Compound, Symmetry, Case, Method, Result
Zn2Rh3Ti, "P-3m1, trigonal", (11-20) surface, r2SCAN+rVV10, work function Φ 4.73 eV
CaSiP2, P41212, -, r²SCAN, mean atomic volume 21.2 A^3/atom